With PBEsol+U, we obtain for orthorhombic Sr<sub>2</sub>Mn<sub>2</sub>O<sub>5</sub> (Pbam) (remark: not the ground state; doubtful: the gap is so narrow that the bands may be crossed or inverted) a calculated band gap E<sub>g</sub> of 0.14 eV. With HSE06@PBE, we obtain for a sheet of GaSe a calculated band gap E<sub>g</sub> of 3.01 eV. With GGA-PBEsol, we obtain for tetragonal ordered AlAs<sub>0.5</sub>Sb<sub>0.5</sub> (P-4m2) (P-4m2 ordering) a calculated band gap E<sub>g</sub> of 0.62 eV. With HSE03, we obtain for monoclinic ordered Sn<sub>0.25</sub>Si<sub>0.75</sub>O<sub>2</sub> (C2) a calculated band gap E<sub>g</sub> of 5.01 eV. With HSE, we obtain for cubic BaTiO<sub>3</sub> (ε<sub>biax</sub> = +1.5% in the (110) plane) a calculated band gap E<sub>g</sub> of 2.90 eV. As measured, unstrained BaTiO3 (Pm-3m) has a band gap of 3.41 eV (thermal gap from high-temperature equilibrium conductivity (above 600 C), conductivity minimum vs PO2). With HSE06@PBE, we obtain for rhombohedral ordered ZnSe<sub>0.5</sub>Te<sub>0.5</sub> (R3m) (ε<sub>biax</sub> = -1% in the (0001) plane) a calculated band gap E<sub>g</sub> of 1.26 eV. Experiment gives unstrained ZnSe0.5Te0.5 (alloy, F-43m) a band gap of 2.12 eV. With r²SCAN, we obtain for cubic Heusler Mn<sub>3</sub>Ga (uniaxially strained by +4.5% along [110]) a calculated band gap E<sub>g</sub> of 0.00 eV. In experiments on unstrained Mn3Ga (tetragonal DO22, I4/mmm), the band gap is 0 eV (a metal, no gap). With GGA-PBEsol, we obtain for monoclinic SnSi<sub>2</sub>O<sub>6</sub> (C2) (at 6 GPa) a calculated band gap E<sub>g</sub> of 3.41 eV.